With GGA-PBE, we obtain for the (010) face of CN₃Nb₂Ta₂ [C2/m, no. 12] (6.0 Å thick layer) (remark: doubtful: it includes the strain energy of another functional's geometry) a surface energy σ of 2.77 J/m^2. With r²SCAN, we obtain for the (010) face of monoclinic BLiO₂ (10.9 Å thick layer) a surface energy σ of 0.70 J/m^2. Calculations on the (111) face of Cl₆Tl₂W [Fm-3m, no. 225] (5.8 Å thick layer) with r2SCAN+SOC (remark: doubtful: it includes the strain energy of another functional's geometry) yield a surface energy σ of 0.07 J/m^2. With SevenNet-0 (machine-learned potential), we obtain for the (001) face of GdN [Fm-3m, no. 225] (9.8 Å thick layer) a surface energy σ of 0.71 J/m^2. Calculations on the (100) face of N₄Nb₃Ta [Imm2, no. 44] (4.4 Å thick layer) with r²SCAN (remark: doubtful: it includes the strain energy of another functional's geometry) yield a surface energy σ of 3.29 J/m^2. Calculations on the (10-10) face of AlNi [R-3m, no. 166] (7.0 Å thick layer) with GGA-PBEsol yield a surface energy σ of 1.61 J/m^2. Calculations on the (110) face of CuNi₂Zn [Fm-3m, no. 225] (6.1 Å thick layer) with MACE-MPA-0 (machine-learned potential) yield a surface energy σ of 1.60 J/m^2. Calculations on the (110) face of orthorhombic CuSe₂ (7.9 Å thick layer) with LDA (VWN) (remark: doubtful: it includes the strain energy of another functional's geometry) yield a surface energy σ of 0.71 J/m^2.